Computed values

ordered GaTe₀.₇₅Se₀.₂₅ (Pm), +3% [100]/[010] shear strain by r2SCAN+D3(BJ) → E(ε) − E(0) 2.597 meV per atom, τ 0.955 GPa
ordered Cd₀.₇₅Zn₀.₂₅Te (Amm2), uniaxially strained by -1.5% along [100] by r2SCAN+rVV10+SOC → E(ε) − E(0) 1.023 meV per atom, stress along the uniaxial loading direction (positive for tension) -0.666 GPa
2H-WSe2 (P63/mmc), +3% uniaxial strain along [11-20] by r2SCAN+rVV10 → E(ε) − E(0) 10.08 meV per atom, stress along the uniaxial loading direction (positive for tension) 5.065 GPa
Cd₂Hg₂ZnSe₅ (Cm), -1.5% (001) biaxial strain by DFT (PBEsol) → E(ε) − E(0) 2.349 meV per atom, average in-plane normal stress (+ tensile, − compressive) -0.926 GPa
rock-salt MgSe (Fm-3m), -4.5% uniaxial strain along [111] by PET-OMAD-S (machine-learned potential) → E(ε) − E(0) 13.06 meV per atom, stress along the uniaxial loading direction (positive for tension) -4.540 GPa
InAlP2 (P3m1), -1.5% uniaxial strain along [0001] by DFT (PBEsol) → E(ε) − E(0) 2.183 meV per atom, stress along the uniaxial loading direction (positive for tension) -2.031 GPa
LaNiBi (F4̄3m), +3.6% [001]/[110] shear strain by DFT (r2SCAN) → E(ε) − E(0) 2.683 meV per atom, τ 0.944 GPa
InGaAl₂N₄ (I4̄2m), biaxially strained by +2.4% in the (001) plane, cell otherwise fixed by mBEEF → E(ε) − E(0) 16.68 meV per atom, average in-plane normal stress (+ tensile, − compressive) 9.299 GPa
MgO2 (Pa-3), -2% biaxial strain in the (001) plane by DFT-LDA → E(ε) − E(0) 7.849 meV per atom, average in-plane normal stress (+ tensile, − compressive) -6.908 GPa
Co₄Rh (I4/m), biaxially strained by +2% in the (001) plane, cell otherwise fixed by SevenNet-l3i5 (machine-learned potential) → E(ε) − E(0) 11.45 meV per atom, average in-plane normal stress (+ tensile, − compressive) 7.494 GPa
MnAu₂Ga (Fm3̄m), uniaxially strained by +2.4% along [110] by hybrid DFT (HSE06) (remark: doubtful: the k-mesh, or the interpolation on it, may be too coarse) → E(ε) − E(0) -0.666 meV per atom, stress along the uniaxial loading direction (positive for tension) 0.676 GPa
platinous sulfide (P4₂/m), -1.5% (001) biaxial strain by GFN1-xTB (tight binding) → E(ε) − E(0) 3.573 meV per atom, average in-plane normal stress (+ tensile, − compressive) -2.148 GPa
Al₄S₄TeSe (Cm), -3% (100) biaxial strain by r2SCAN+D3(BJ) → E(ε) − E(0) 20.82 meV per atom, average in-plane normal stress (+ tensile, − compressive) -5.025 GPa
Sc₃In₃Al₂N₈ (P2/m), -3% [010] uniaxial strain, lateral dimensions fixed by DFT (r2SCAN) → E(ε) − E(0) 13.82 meV per atom, stress along the uniaxial loading direction (positive for tension) -13.76 GPa
Sn₄TiS₄Se₆ (P3m1), +2.25% (0001) biaxial strain by SevenNet-l3i5+D3(BJ) (machine-learned potential) → E(ε) − E(0) 8.618 meV per atom, average in-plane normal stress (+ tensile, − compressive) 2.482 GPa
Al₆P₂AsSb₃ (P3m1), -1.5% (112̄0) biaxial strain by DFT (r2SCAN) → E(ε) − E(0) 5.050 meV per atom, average in-plane normal stress (+ tensile, − compressive) -2.151 GPa
SrZrSO6 (P312), +1.2% shear strain between [11-20] and [0001] by DFT (PBEsol) → E(ε) − E(0) 0.228 meV per atom, τ 0.466 GPa
NaBaSF (P4/nmm), uniaxially strained by +2.4% along [001] by DFT (PBEsol) → E(ε) − E(0) 1.726 meV per atom, stress along the uniaxial loading direction (positive for tension) 1.079 GPa
Na3TeF (Pm-3m), -0.8% biaxial strain in the (001) plane by WC → E(ε) − E(0) 0.549 meV per atom, average in-plane normal stress (+ tensile, − compressive) -0.537 GPa
InBiO₄ (P2/c), +3% (001) biaxial strain by DFT (PBEsol) → E(ε) − E(0) 14.85 meV per atom, average in-plane normal stress (+ tensile, − compressive) 5.758 GPa
Mg₂Hg₃Se₃Te₂ (R3m), +3% (0001) biaxial strain by DFT (r2SCAN) → E(ε) − E(0) 12.91 meV per atom, average in-plane normal stress (+ tensile, − compressive) 2.184 GPa
Al₃PAs₂ (I4̄m2), +2% (001) biaxial strain by DFT (r2SCAN) → E(ε) − E(0) 6.694 meV per atom, average in-plane normal stress (+ tensile, − compressive) 2.386 GPa
calcium trisulfide (Aea2), biaxially strained by -2.25% in the (001) plane, cell otherwise fixed by vdW-DF2 → E(ε) − E(0) 7.399 meV per atom, average in-plane normal stress (+ tensile, − compressive) -2.334 GPa
Li₃NbS₃Te (R3m), -1% (0001) biaxial strain by DFT (PBEsol) → E(ε) − E(0) 0.275 meV per atom, average in-plane normal stress (+ tensile, − compressive) -0.154 GPa
ScAuO₂ (R3̄m), +2% (0001) biaxial strain by MACE-MPA-0+D3(BJ) (machine-learned potential) → E(ε) − E(0) 5.992 meV per atom, average in-plane normal stress (+ tensile, − compressive) 3.411 GPa
Li₂NaTaS₄ (P4̄2m), +4.5% (001) biaxial strain by DFT (r2SCAN) → E(ε) − E(0) 10.93 meV per atom, average in-plane normal stress (+ tensile, − compressive) 1.116 GPa
NiPt5Fe2 (I4/mmm), -1.2% biaxial strain in the (001) plane by MACE-MPA-0 (machine-learned potential) → E(ε) − E(0) 4.491 meV per atom, average in-plane normal stress (+ tensile, − compressive) -4.276 GPa
HfMoGe (Pnma), uniaxially strained by +1% along [010] by SevenNet-l3i5 (machine-learned potential) → E(ε) − E(0) 0.340 meV per atom, stress along the uniaxial loading direction (positive for tension) 0.618 GPa
Cs₂PoBrCl₅ (I4mm), +3% (100) biaxial strain by r2SCAN+D3(BJ)-ATM → E(ε) − E(0) 4.490 meV per atom, average in-plane normal stress (+ tensile, − compressive) 0.667 GPa
NaLa2TaO6 (P21/c), +3% uniaxial strain along [100] by DFT (r2SCAN) → E(ε) − E(0) 5.902 meV per atom, stress along the uniaxial loading direction (positive for tension) 4.576 GPa
Na₂LaO₆I (R3̄), -2% (112̄0) biaxial strain by r2SCAN+rVV10 → E(ε) − E(0) 6.470 meV per atom, average in-plane normal stress (+ tensile, − compressive) -3.896 GPa
Li2Ga2Se3Te (C2), +2% biaxial strain in the (010) plane, other dimensions held by PET-OMat-S (machine-learned potential) → E(ε) − E(0) 4.704 meV per atom, average in-plane normal stress (+ tensile, − compressive) 1.401 GPa